{"formula": "cubic B1 P1", "sg": "F-43m", "case": "under uniaxial tension along [110], all other stress components relaxed", "xc": "PBEsol", "remark": "the same calculation in r2SCAN missed its lab check; in r2SCAN an instability sets in before the peak", "ideal tensile strength (first peak of the true stress) [GPa]": 43.4}
{"formula": "Cu", "sg": "Fm-3m", "case": "ordered alloy with La on 1 of 16 Cu sites, neutral Cu15La cell of symmetry Im-3m, in tension along [110], other stresses relaxed", "xc": "RPBE", "remark": "not checked against measurements; so low a stress is rough, and there may be a later peak; earlier instabilities weren't tested; the crystal gives way abruptly", "ideal tensile strength (first peak of the true stress) [GPa]": 1.41, "engineering tensile strain at the peak stress [%]": 4.4}
{"formula": "W5Si3", "sg": "I4/mcm", "case": "W5Si3-type structure, in tension along [110], other stresses relaxed", "xc": "r2SCAN", "remark": "this method missed its lab check; in r2SCAN an instability sets in before the peak", "ideal tensile strength (first peak of the true stress) [GPa]": 28.3, "ratio of the ideal strength to the Young's modulus": 0.067}
{"formula": "Bi-substituted Σ7 (321)[-111] symmetric tilt GB of fcc Au", "case": "44-site bicrystal (narrowest width 5.1 Å, GBs 12 Å apart) with one Bi per 0.32 nm² of GB, stretched normal to the GB plane at 0 K with the lateral cell vectors frozen", "xc": "PBEsol", "remark": "not checked against measurements; a rearranged structure's, as its atoms slid first; usually a few % past an instability", "ideal tensile strength (the highest normal stress) [GPa]": 10.0}
{"formula": "Ni3Al", "sg": "Pm-3m", "case": "L12 structure, in tension along [100], other stresses relaxed", "xc": "RPBE", "remark": "the same calculation in PBEsol missed its lab check; in PBEsol an instability sets in before the peak", "ideal tensile strength (first peak of the true stress) [GPa]": 32.5}
{"formula": "NaCl", "sg": "Fm-3m", "case": "in tension along [100], other stresses relaxed", "xc": "HSE06 on r2SCAN geometries", "remark": "the same calculation in r2SCAN missed its lab check; in r2SCAN an instability sets in before the peak", "ideal tensile strength (estimated at r2SCAN's peak strain) [GPa]": 2.55}
{"formula": "hexagonal C1 Si1", "sg": "P6₃mc", "case": "B4 structure, tensile axis ∥ [2-1-10], uniaxial stress state", "xc": "HSE06 on r2SCAN geometries", "remark": "the same calculation in r2SCAN missed its lab check", "ideal tensile strength (estimated at r2SCAN's peak strain) [GPa]": 64.5}
{"formula": "InP", "sg": "F-43m", "case": "ordered alloy with As on 1 of 8 P sites, neutral In8P7As cell of symmetry F-43m, in tension along [111], other stresses relaxed", "xc": "RPBE", "remark": "not checked against measurements; earlier instabilities weren't tested", "ideal tensile strength (first peak of the true stress) [GPa]": 8.97, "engineering tensile strain at the peak stress [%]": 15, "change in the ideal tensile strength from the pure host's [%]": -3.5}
{"formula": "trigonal Hf1 S2", "sg": "P-3m1", "case": "1T, tension along [10-10], other stresses relaxed", "xc": "rev-vdW-DF2", "remark": "the same calculation in r2SCAN+rVV10 missed its lab check; in r2SCAN+rVV10 an instability sets in before the peak", "ideal tensile strength (first peak of the true stress) [GPa]": 17.1}
{"formula": "TiN", "sg": "Fm-3m", "case": "ordered alloy with Ta on 1 of 8 Ti sites, neutral Ti7TaN8 cell of symmetry Fm-3m, in tension along [100], other stresses relaxed", "xc": "RPBE", "remark": "not checked against measurements; earlier instabilities weren't tested; the pure host has one before its peak", "ideal tensile strength (first peak of the true stress) [GPa]": 28.2, "engineering tensile strain at the peak stress [%]": 12.5}
{"formula": "cubic As1 B1", "sg": "F-43m", "case": "under uniaxial tension along [211], all other stress components relaxed", "xc": "r2SCAN", "remark": "this method missed its lab check", "ideal tensile strength (first peak of the true stress) [GPa]": 29.8, "ratio of the ideal strength to the Young's modulus": 0.094}
{"formula": "cubic Cu1 I1", "sg": "F-43m", "case": "under uniaxial tension along [111], all other stress components relaxed", "xc": "r2SCAN", "remark": "this method missed its lab check; the functionals may not fail in the same way", "ideal tensile strength (first peak of the true stress) [GPa]": 6.95, "ratio of the ideal strength to the Young's modulus": 0.117}
{"formula": "Ru", "sg": "P6₃/mmc", "case": "ordered alloy with Ag on 1 of 16 Ru sites, P-6m2 Ru₁₅Ag cell, zero net charge, [0001] tensile loading, transverse and shear stresses relaxed", "xc": "PBEsol", "remark": "not checked against measurements; earlier instabilities weren't tested; the pure host has one before its peak", "ideal tensile strength (first peak of the true stress) [GPa]": 34.7, "engineering tensile strain at the peak stress [%]": 15, "change in the ideal tensile strength from the pure host's [%]": -27.2}
{"formula": "SnO", "sg": "P4/nmm", "case": "litharge structure, in tension along [001], other stresses relaxed", "xc": "optB88-vdW", "remark": "the same calculation in r2SCAN+rVV10 missed its lab check", "ideal tensile strength (first peak of the true stress) [GPa]": 1.62}
{"formula": "tetragonal Pt2 Si1", "sg": "I4/mmm", "case": "under uniaxial tension along [100], all other stress components relaxed", "xc": "PBEsol", "remark": "the same calculation in r2SCAN missed its lab check; the crystal gives way abruptly", "ideal tensile strength (first peak of the true stress) [GPa]": 13.4}
{"formula": "Al3Sc", "sg": "Pm-3m", "case": "L12 structure, under a constant hydrostatic pressure of 4 GPa, in tension along [100], other stresses relaxed, stress and strain counted from the hydrostatic state", "xc": "RPBE", "remark": "not checked against measurements; in r2SCAN an instability sets in before the peak", "ideal tensile strength (first peak of the true stress) [GPa]": 19.9, "engineering tensile strain at the peak stress [%]": 30}